We ran HSE06 hybrid DFT on Ca<sub>2</sub>TcSiO<sub>6</sub> [P2<sub>1</sub>/c] and found that its calculated lowest direct bandgap is 3.06 eV, its density is 4.86 g/cm3 and its energy relative to the most stable decomposition products is 130 meV atom⁻¹.
When Sr2MgO2(SO4) [Cmme] is calculated with r2SCAN meta-GGA, the density is 4.19 g/cm3, the energy relative to the most stable decomposition products is 79 meV atom⁻¹ and the crystal binding energy relative to isolated atoms is 5.09 eV/atom.
We ran r2SCAN meta-GGA on RbHgO [I4/mmm] and found that its density is 6.07 g/cm3 and its crystal binding energy relative to isolated atoms is 2.26 eV/atom.
We ran r2SCAN+rVV10 on Ni<sub>3</sub>Ga<sub>2</sub>Sb<sub>4</sub> [C2/m] and found that its E<sub>form</sub> is -0.2 eV/atom.
We ran r2SCAN+DMFT at 600 K with a fixed double counting, paramagnetic on NbCrMnGaC2 [P-6m2] (double counting: fixed, bands: r2scan, kelvin: 600) and found that its calculated paramagnetic-phase band gap from dynamical mean-field theory is 0.0 eV, its largest dynamically screened local magnetic moment along a single axis in the paramagnetic phase (DMFT) is 0.80 Bohr magnetons and its maximum DMFT instantaneous local moment √⟨m_z²⟩ is 2.08 Bohr magnetons.
When Y2NbS5 [Pnma] is calculated with r2SCAN+rVV10, the electronic DOS g(E<sub>F</sub>) is 0.19 per eV per atom.
When Ga<sub>2</sub>AlAs<sub>3</sub> [Cc] is calculated with r2SCAN meta-GGA, the density is 4.75 g/cm3, the energy relative to the most stable decomposition products is 3 meV atom⁻¹ and the crystal binding energy relative to isolated atoms is 3.49 eV/atom.
We ran r2SCAN meta-GGA on Ca<sub>2</sub>CuIn [Amm2] and found that its V/N is 26 Å^3/atom.
When GeV<sub>2</sub>O<sub>7</sub> [P2<sub>1</sub>/c] is calculated with r2SCAN+rVV10, the V/N is 10 Å^3/atom.
When MnTi<sub>2</sub>GeO<sub>6</sub> [R-3] is calculated with r2SCAN+U, the net magnetic moment μ is 0.0 μB per atom.
When Ac<sub>2</sub>Zn<sub>3</sub>P<sub>4</sub> [P2<sub>1</sub>/m] (non-spin-polarized) is calculated with r2SCAN+rVV10, the E<sub>form</sub> is -1.0 eV/atom.
When BiScIrO<sub>6</sub> [P2<sub>1</sub>/c] is calculated with r2SCAN+rVV10, the net magnetic moment μ is 0.0 μB per atom.
When BaYZr<sub>2</sub>O<sub>5</sub>N [P1] is calculated with r2SCAN meta-GGA, the density is 5.85 g/cm3, the energy relative to the most stable decomposition products is 104 meV atom⁻¹ and the crystal binding energy relative to isolated atoms is 6.93 eV/atom.
We ran r2SCAN+U on BeAl2VO6 [Pnma] (remark: the magnetic order is undecided) and found that its net magnetic moment μ is 0.1 μB per atom.
When Li<sub>6</sub>Mn<sub>2</sub>ON<sub>2</sub>S(203) [P4mm] is calculated with r2SCAN meta-GGA (remark: may be polar), the surface energy is 0.7 J/m2.
We ran r2SCAN meta-GGA on Ir<sub>4</sub>Ge<sub>3</sub> [Cmcm] and found that its density is 14.71 g/cm3, its energy relative to the most stable decomposition products is 187 meV atom⁻¹, its crystal binding energy relative to isolated atoms is 5.83 eV/atom and its electronic DOS g(E<sub>F</sub>) is 0.41 per eV per atom.